Computed values

Ba2Au4SnGe3 [P-4m2] / r2SCAN meta-GGA / width of the hyperbolic region 0.00 eV / avg. Im ε_inter for λ from 800 to 2500 nm 27
Ca2SnSbN [P4/mmm] / r2SCAN meta-GGA / width of the hyperbolic region 0.00 eV / avg. Im ε_inter for λ from 800 to 2500 nm 29
Gd₃Sn₇ [Cmmm, No. 65] / r2SCAN meta-GGA / width of the hyperbolic region 0.00 eV / avg. Im ε_inter for λ from 800 to 2500 nm 51
Y₃MgAgAu₂Ga₂ [Amm2, No. 38] / r2SCAN meta-GGA / width of the hyperbolic region 0.00 eV / avg. Im ε_inter for λ from 800 to 2500 nm 33
Mg₃InGa₄ [Pmma, No. 51] / r2SCAN meta-GGA / width of the hyperbolic region 0.00 eV / avg. Im ε_inter for λ from 800 to 2500 nm 76
MgPdAl [Pnma, No. 62] / r2SCAN meta-GGA / width of the hyperbolic region 0.00 eV / avg. Im ε_inter for λ from 800 to 2500 nm 45
Ba2Mg3AgGe4 [P-4m2] / r2SCAN meta-GGA / width of the hyperbolic region 0.34 eV / avg. Im ε_inter for λ from 800 to 2500 nm 19
Li₂Pt₂Zn₃Al [P4̄m2, No. 115] / r2SCAN meta-GGA / width of the hyperbolic region 0.00 eV / avg. Im ε_inter for λ from 800 to 2500 nm 27
Ni₃Pt₂Al₄ [C2/m, No. 12] / r2SCAN meta-GGA / width of the hyperbolic region 0.00 eV / avg. Im ε_inter for λ from 800 to 2500 nm 30
Sr₂CuAg₂ [C2/m, No. 12] / r2SCAN meta-GGA / width of the hyperbolic region 0.00 eV / avg. Im ε_inter for λ from 800 to 2500 nm 32
MgNiZn [Imma, No. 74] / r2SCAN meta-GGA / width of the hyperbolic region 0.00 eV / avg. Im ε_inter for λ from 800 to 2500 nm 31
La₅Au₄Zn [P4/mmm, No. 123] / r2SCAN meta-GGA / width of the hyperbolic region 0.00 eV / avg. Im ε_inter for λ from 800 to 2500 nm 29